Within rVV10, YClI2 in C2/m is found to have a cell volume per atom of 39.5 Å^3/atom.
Within r2SCAN meta-GGA, CsRbTeF6 in P3 (remark: without LO-TO splitting) is found to have a top zone-centre optical mode of 523 cm-1.
AgCu5 in R32 was studied in r2SCAN meta-GGA, where its c-axis resistivity–mean free path product equals 8.680 10⁻¹⁶ Ω m².
Within HISS, YFe2Zn in R3m (remark: doubtful: it relaxed to a cell whose proportions differ from the given one's by over 8%) is found to have a near-Fermi-level density of states (DOS, window half-width ≈ 0.2 eV) of 0.342 states/eV per atom, a spin polarization ratio near the Fermi energy of 29.76 % and a largest local spin magnetic moment μ_spin of 3.036 Bohr magnetons.